DFT results

LuYS3 (Pnma) by r2SCAN meta-GGA -> net magnetic moment μ 0.00 μB/atom
TaNCl2 (Imm2, no. 44) by DFT (PBE) -> net magnetic moment μ 0.00 μB/atom
Sr5Al9 (R-3m, no. 166) by r2SCAN meta-GGA -> net magnetic moment μ 0.00 μB/atom
LiSnF3 (P63mc) by rev-vdW-DF2 -> net magnetic moment μ 0.00 μB/atom
Rb2TlPdCl5 (P4/nmm, no. 129) by r2SCAN meta-GGA -> net magnetic moment μ 0.00 μB/atom
Sr2Ac2Fe4O11 (P4/mmm, no. 123) by r2SCAN meta-GGA -> net magnetic moment μ 0.00 μB/atom
K4NiO4 (I-4, no. 82) by HSE06 hybrid DFT -> net magnetic moment μ 0.22 μB/atom
GeAsTe (R-3m, no. 166) by r2SCAN+rVV10 -> net magnetic moment μ 0.00 μB/atom
NiPdO3 (R-3, no. 148) by r2SCAN+rVV10 -> net magnetic moment μ 0.00 μB/atom
NaHF2 (P63/mmc) by optB86b-vdW -> net magnetic moment μ 0.00 μB/atom
ScZr6In (P-6m2, no. 187) by r2SCAN meta-GGA -> net magnetic moment μ 0.00 μB/atom
lithium bismuthate (Pccn, no. 56) by r2SCANh -> net magnetic moment μ 0.00 μB/atom